compound; symmetry; method; resistivity–mean free path product in the basal plane [10⁻¹⁶ Ω m²]; bulk resistivity × MFP, c direction [10⁻¹⁶ Ω m²]
YTiRh2; P4/mmm; r²SCAN; 14.74; 10.20
Zr2Ga; I4/mmm; r²SCAN; 11.55; 20.34